First-principles data

compound; space group; case; method; remark; result
rhombohedral calcium nitride hydride; R-3m, No. 166; neutral Ca vacancy defect, 28-atom cell; DD-RSH-CAM; doubtful; calculated widest gap near the Fermi level 1.697 eV
CuAl7; P1; -; PBEsol+D3; -; density of states within about 0.4 eV of the Fermi level 0.355 states/eV per atom